DFT results

1. A15 Ti3Au(100) slab: DFT-r2SCAN surface energy per unit area 2.12 J/m^2
2. tetragonal intermetallic Ta4NiGa(201) slab in P4/nbm, NSP calculation: DFT-r2SCAN surface energy per unit area 2.85 J/m^2
3. monoclinic C6O2F4(10-2) slab in P21/c: r²SCAN+rVV10 surface energy per unit area 0.14 J/m^2
4. Mg2SnSiN4 in I-42m, (110) surface: DFT-r2SCAN (remark: may be polar) surface energy per unit area 2.30 J/m^2
5. tetragonal intermetallic Mg7In5(100) slab in P4/mmm: DFT-r2SCAN surface energy per unit area 0.68 J/m^2
6. tetragonal WSi2 in I4/mmm, (001) surface: DFT-r2SCAN surface energy per unit area 2.68 J/m^2
7. rhombohedral Ca3(AsO4)2(11-20) slab in R-3m: r²SCAN+rVV10 surface energy per unit area 0.97 J/m^2
8. orthorhombic intermetallic La2AgAuCd(131) slab in Cmmm: DFT-r2SCAN surface energy per unit area 0.85 J/m^2
9. AgAsO2 in P21, (10-1) surface: DFT-r2SCAN surface energy per unit area 0.39 J/m^2
10. orthorhombic KGe2N3(010) slab in Cmc21: DFT-r2SCAN surface energy per unit area 1.14 J/m^2
11. wolframite-type MgMoO4 in P2/c, (010) surface: DFT-r2SCAN surface energy per unit area 0.58 J/m^2
12. omega-Zr in P6/mmm, (0001) surface: DFT-r2SCAN surface energy per unit area 1.94 J/m^2 [experiment: Zr (α (hcp), P63/mmc): mean surface energy 1.9 J/m²]